We ran r2SCAN meta-GGA on the Co-doped (101̄1)[12̄10] symmetric tilt grain boundary in hcp Ru (substitutional (Ru replaced), solute loading 7.6 atoms per nm²) and found that its min. Co-Ru interatomic distance, d_min is 2.45 Å, its shortest Co-Co contact is 2.70 Å, its Bader charge q_B of the Co impurity is 0.16 e and its additional expansion perpendicular to the boundary plane vs. the clean boundary is -0.20 Å.